{"compound": "CrAl2S4", "space_group": "P-1", "method": "DFT-r2SCAN", "remark": "doubtful: it includes the strain energy of another functional's geometry", "formation enthalpy [eV per atom]": -1.12}
{"compound": "Ga2Al4IrCe", "space_group": "P4/mmm, #123", "method": "DFT-r2SCAN", "volume per atom [Å3/atom]": 18.3}
{"compound": "MgGa2Te4", "space_group": "I422", "method": "HSE12s", "calculated bandgap energy [eV]": 0.15}
{"compound": "Ag2MgGeS2Se2", "space_group": "Fmm2", "method": "DFT-PBEsol", "lowest zone-centre optic mode frequency (negative when imaginary) [1/cm]": 37.32}